{"formula": "O vacancy near the interface of amorphous Al2O3 on single-layer MoS2", "case": "distance to interface 2 = 5.3 Å, in a-Al2O3, Al coordination number 3", "xc": "HISS", "remark": "one site in one model; one charge is only metastable; a nearby site is lower; a lower state of another sort isn't counted; not converged with the cell's size; a lower structure may be missing; the same calculation in HSE06 missed its lab check", "thermodynamic charge transition level ε(+2/+1) relative to the valence band maximum of monolayer MoS2 [eV]": 3.72, "thermodynamic charge transition level ε(+2/0) relative to the valence band maximum of monolayer MoS2 [eV]": 3.06}
{"formula": "near-interface V_Mo in a-HfO2/1L MoS2", "case": "3.0 Å into the 2D MoS2 monolayer from interface 1, 6 S nearest neighbours", "xc": "HSE06+D3(BJ)", "remark": "one site in one model; includes a wider rearrangement of the stack; the carrier is trapped on other atoms nearby; not converged with the cell's size; this method missed its lab check", "thermodynamic charge transition level ε(+1/0) relative to the valence band maximum of monolayer MoS2 [eV]": 1.37, "E_CBM(monolayer MoS2) − ε(+1/0) [eV]": 0.75, "E_t − E_v (+1/0), a-HfO2 [eV]": 2.19, "depth of the (+1/0) defect level below the conduction band edge of amorphous HfO2 [eV]": 3.37, "thermodynamic charge transition level ε(0/-2) relative to the valence band maximum of monolayer MoS2 [eV]": 1.54, "E_CBM(monolayer MoS2) − ε(0/-2) [eV]": 0.58}
{"formula": "interstitially incorporated H close to where an amorphous SiO2 film meets a single layer of MoS2", "case": "depth 0.4 Å in 1L-MoS2 (from interface 1), 1 O neighbours at q = +1, 1 H neighbours at q = -1", "xc": "HSE06+D3(BJ)", "remark": "one site in one model; a metastable level; includes a wider rearrangement of the stack; its depth differs with its charge; this method missed its lab check", "thermodynamic charge transition level ε(+1/0) relative to the valence band maximum of monolayer MoS2 [eV]": 1.82, "E_CBM(monolayer MoS2) − ε(+1/0) [eV]": 0.30, "E_t − E_v (+1/0), a-SiO2 [eV]": 4.52, "depth of the (+1/0) defect level below the conduction band edge of amorphous SiO2 [eV]": 2.95}